r²SCAN predicts that Fe5Co [P2/m, no. 10] has an average Bader volume per Fe atom of 11.5 Å³ and an average Bader volume per Co atom of 11.8 Å³.